DFT results

scalar-relativistic r2SCAN predicts that a two-atom system of uncharged Zr and Ta in free space (lowest electronic state found, spin-unrestricted) has a net number of unpaired spins at a separation of 0.8 Å of 1, a net number of unpaired spins at a separation of 0.9 Å of 1, a net number of unpaired spins at a separation of 1 Å of 1, a net number of unpaired spins at a separation of 1.1 Å of 1, a net number of unpaired spins at a separation of 1.2 Å of 1 and a net number of unpaired spins at a separation of 1.3 Å of 1.
scalar-relativistic PBE0 predicts that an isolated pair of neutral Sc and Tl atoms (lowest electronic state found, spin-unrestricted) (remark: unlike r2SCAN's) has a net number of unpaired spins at a separation of 1.2 Å of 2.
scalar-relativistic Hartree-Fock predicts that a two-atom system of uncharged He and Ga in free space (lowest electronic state found, spin-unrestricted) (remark: unlike r2SCAN's) has a net number of unpaired spins at a separation of 0.6 Å of 3 and a net number of unpaired spins at a separation of 0.7 Å of 3.
scalar-relativistic r2SCAN gives a two-atom system of uncharged N and Cl in free space (lowest electronic state found, spin-unrestricted) a net number of unpaired spins at a separation of 0.8 Å of 2, a net number of unpaired spins at a separation of 0.9 Å of 2, a net number of unpaired spins at a separation of 1 Å of 2, a net number of unpaired spins at a separation of 1.1 Å of 2, a net number of unpaired spins at a separation of 1.2 Å of 2 and a net number of unpaired spins at a separation of 1.3 Å of 2.
scalar-relativistic MP2 predicts that a pair of neutral Os atoms in vacuum (lowest electronic state found, spin-unrestricted) (remark: unlike r2SCAN's) has a net number of unpaired spins at a separation of 1.3 Å of 4 and a net number of unpaired spins at a separation of 2 Å of 2.
scalar-relativistic r2SCAN predicts that a two-atom system of uncharged Si and Ga in free space (lowest electronic state found, spin-unrestricted) has a net number of unpaired spins at a separation of 0.2 Å of 1, a net number of unpaired spins at a separation of 0.25 Å of 1, a net number of unpaired spins at a separation of 0.3 Å of 1, a net number of unpaired spins at a separation of 0.35 Å of 1, a net number of unpaired spins at a separation of 0.4 Å of 1 and a net number of unpaired spins at a separation of 0.45 Å of 1.
scalar-relativistic PBE0 gives a two-atom system of uncharged Y and Pt in free space (lowest electronic state found, spin-unrestricted) (remark: unlike r2SCAN's) a net number of unpaired spins at a separation of 0.8 Å of 1.
scalar-relativistic r2SCAN gives a two-atom system of uncharged Li and Tc in free space (lowest electronic state found, spin-unrestricted) a net number of unpaired spins at a separation of 0.8 Å of 2, a net number of unpaired spins at a separation of 0.9 Å of 2, a net number of unpaired spins at a separation of 1 Å of 2, a net number of unpaired spins at a separation of 1.1 Å of 2, a net number of unpaired spins at a separation of 1.2 Å of 2 and a net number of unpaired spins at a separation of 1.4 Å of 4.
scalar-relativistic PBE0 gives an isolated pair of neutral Li and Ti atoms (lowest electronic state found, spin-unrestricted) (remark: unlike r2SCAN's) a net number of unpaired spins at a separation of 1.1 Å of 1.
scalar-relativistic r2SCAN predicts that a two-atom system of uncharged Ga and Nb in free space (lowest electronic state found, spin-unrestricted) has a net number of unpaired spins at a separation of 2.2 Å of 6 and a net number of unpaired spins at a separation of 2.4 Å of 6.
scalar-relativistic r2SCAN predicts that a two-atom system of uncharged Zn and Rh in free space (lowest electronic state found, spin-unrestricted) has a net number of unpaired spins at a separation of 0.3 Å of 1, a net number of unpaired spins at a separation of 0.35 Å of 3, a net number of unpaired spins at a separation of 0.4 Å of 3, a net number of unpaired spins at a separation of 0.45 Å of 3, a net number of unpaired spins at a separation of 0.5 Å of 1 and a net number of unpaired spins at a separation of 0.6 Å of 1.
scalar-relativistic r2SCAN predicts that a two-atom system of uncharged Pd and Cd in free space (lowest electronic state found, spin-unrestricted) has a net number of unpaired spins at a separation of 0.4 Å of 6, a net number of unpaired spins at a separation of 0.45 Å of 4, a net number of unpaired spins at a separation of 0.5 Å of 6, a net number of unpaired spins at a separation of 0.6 Å of 0.00, a net number of unpaired spins at a separation of 0.7 Å of 0.00 and a net number of unpaired spins at a separation of 0.8 Å of 0.00.
scalar-relativistic PBE0 predicts that a two-atom system of uncharged Sc and Zr in free space (lowest electronic state found, spin-unrestricted) (remark: unlike r2SCAN's) has a net number of unpaired spins at a separation of 2.2 Å of 1.
scalar-relativistic r2SCAN predicts that a two-atom system of uncharged Fe and Pt in free space (lowest electronic state found, spin-unrestricted) has a net number of unpaired spins at a separation of 1.4 Å of 4, a net number of unpaired spins at a separation of 1.5 Å of 4, a net number of unpaired spins at a separation of 1.6 Å of 4, a net number of unpaired spins at a separation of 1.8 Å of 4 and a net number of unpaired spins at a separation of 2 Å of 4.
scalar-relativistic r2SCAN gives a two-atom system of uncharged Ge and In in free space (lowest electronic state found, spin-unrestricted) a net number of unpaired spins at a separation of 0.3 Å of 1, a net number of unpaired spins at a separation of 0.4 Å of 1, a net number of unpaired spins at a separation of 0.5 Å of 1, a net number of unpaired spins at a separation of 0.6 Å of 1, a net number of unpaired spins at a separation of 0.7 Å of 1 and a net number of unpaired spins at a separation of 0.8 Å of 1.
scalar-relativistic r2SCAN predicts that a two-atom system of uncharged Mn and La in free space (lowest electronic state found, spin-unrestricted) has a net number of unpaired spins at a separation of 1.5 Å of 0.00, a net number of unpaired spins at a separation of 1.6 Å of 2 and a net number of unpaired spins at a separation of 1.8 Å of 2.